Simulation summary

HSE predicts that Al(Sc)-F(O) in cubic Sc2O3 (Ia-3) (lowest-energy configuration for each charge state) (remark: the supercell may bias an open shell's anisotropy; a charge isn't stable at this strain; not checked against measurements) has a change in formation energy at +2% biaxial strain in the (001) plane in the most favourable orientation (charge 0) of 104 meV.